Computed values

We ran r²SCAN+SOC on GaMnSn in I4mm (remark: not the ground state) and found that its density of electronic states g(E) within roughly 0.2 eV on either side of the Fermi level is 0.717 states/eV per atom, its largest atomic spin magnetic moment is 2.934 μB and its magnitude of the largest atomic orbital magnetic moment is 0.028 μB.